Calculations on K on Nb's site in B-Nb2O5 in C2/c with DD-RSH-CAM yield a distance from the K atom to its nearest neighbour, O (charge -4) of 2.34 Å and a displacement of the K atom from the lattice site (charge -4) of 0.38 Å. Calculations on K_i in C-type scandium oxide with HSE06 (remark: this charge state isn't settled) yield a distance from the K atom to its nearest neighbour, O (charge -1) of 2.33 Å.